DFT results

| formula | space group | method | result |
|---|---|---|---|
| Mg2Si2Sb3P | No. 5 | r²SCAN | crystal density 3.79 g/cc; energy relative to competing phases 115 meV atom⁻¹; crystal binding energy relative to isolated atoms 3.17 eV atom⁻¹ |
| CuBe2AlTe4 | No. 121 | HSE06+D3 | net magnetic moment μ 0.0 μ_B/atom |